Phosphorus at the sulfur position (PS) in Na₂HSI (No. 11) (1-in-8 replacement) was studied in GAM (remark: doubtful: differences from other cells or methods may come from unequal k-meshes, smearings or other settings), where its maximum atom-resolved spin moment equals 0.370 μB.